First-principles data

DFT-r2SCAN gives the 193Ir Mössbauer parameters of rhombohedral La8Ir4Au [#166] an average isomer shift relative to Ir metal of 3.71 mm/s.
DFT-r2SCAN predicts that the 193Ir Mössbauer parameters of tetragonal Y2MgIr3Ge4 [#115] has an average isomer shift relative to Ir metal of 0.40 mm/s.
DFT-r2SCAN predicts that the 193Ir Mössbauer parameters of monoclinic Fe2Rh4Ir3 [#12] has an average isomer shift relative to Ir metal of 0.63 mm/s.
DFT-r2SCAN gives the 193Ir Mössbauer parameters of orthorhombic Y2Ir3Si5 [#72] an average isomer shift relative to Ir metal of 0.59 mm/s.
DFT-r2SCAN gives the 193Ir Mössbauer spectrum of MgHf2ZrIr4 [R-3m] an average isomer shift relative to Ir metal of 1.09 mm/s.
DFT-r2SCAN predicts that the 193Ir Mössbauer parameters of orthorhombic FeRuIr4 [#36] has an average isomer shift relative to Ir metal of 0.34 mm/s.
DFT-r2SCAN predicts that the 193Ir Mössbauer parameters of tetragonal Ca2ZrIr4Ge3 [#115] has an average isomer shift relative to Ir metal of 0.44 mm/s.
DFT-r2SCAN gives the 193Ir Mössbauer parameters of tetragonal LaIr2GeAs [#129] an average isomer shift relative to Ir metal of -0.13 mm/s.
DFT-r2SCAN gives the 193Ir Mössbauer parameters of tetragonal HfIr2Si2 [#129] an average isomer shift relative to Ir metal of 0.69 mm/s.
DFT-r2SCAN gives the 193Ir Mössbauer parameters of tetragonal Sr2RhIr3Ga4 [#115] an average isomer shift relative to Ir metal of 0.72 mm/s.
DFT-r2SCAN predicts that the 193Ir Mössbauer parameters of monoclinic Ba4InIr3O12 [#12] has an average isomer shift relative to Ir metal of -0.65 mm/s.
DFT-r2SCAN gives the 193Ir Mössbauer spectrum of LaIr3Al5 [Pnma] an average isomer shift relative to Ir metal of 0.71 mm/s.
DFT-r2SCAN predicts that the 193Ir Mössbauer parameters of tetragonal Mg2NbIr5B2 [#127] has an average isomer shift relative to Ir metal of 0.05 mm/s.
DFT-r2SCAN gives the 193Ir Mössbauer spectrum of Sc6Ir5Sn [Immm] an average isomer shift relative to Ir metal of 1.13 mm/s.
DFT-r2SCAN predicts that the 193Ir Mössbauer spectrum of La2Ir4SnAs3 [P-4m2] has an average isomer shift relative to Ir metal of -0.57 mm/s.
DFT-r2SCAN predicts that the 193Ir Mössbauer spectrum of Ti2Ir3Zn [P4/mmm] has an average isomer shift relative to Ir metal of 0.69 mm/s.